Simulation summary

compound; symmetry; method; nearest neighbours (Si–S) [Å]; nearest neighbours (Cd–S) [Å]; nearest neighbours (Ac–S) [Å]
Ac6CdSi2S14; #143; r2SCAN+rVV10; 2.10; 2.73; 2.97